Computed values

Cd3 S2 Te1 (112̄0) in P3̄m1, no. 164, 6.0-Å-thick slab by rev-vdW-DF2 => density of electronic states g(E) within roughly 0.2 eV on either side of the Fermi level 0.469 states/eV per atom
NbW3Se3S5 in Pm by GFN1-xTB (tight binding) (remark: doubtful: it relaxed to a cell whose proportions differ from the given one's by over 8%) => V/N 17.3 Å3/atom
Al2SiO5 in Cmcm, (001) surface, 13.6 Å film by PBEsol => E_vac − E_VBM 7.85 eV
stishovite (SiO₂) in P4₂/mnm, no. 136, silver dopant on a silicon site, 1/8 substitution by PBE (remark: doubtful) => total magnetization of the cell 0.499 μ_B, largest on-site spin moment 0.186 μ_B